At the r2SCAN meta-GGA level, Zn2InPN4 [Pmn2_1, no. 31] shows a thermal expansion contribution to the band gap temperature coefficient at room temperature of -0.08 meV/K, a zero-point lattice expansion (ZPLE) contribution to the band gap ZPR of -42 meV and a thermal expansion contribution to the band gap renormalization at room temperature (including zero-point expansion) of -53 meV.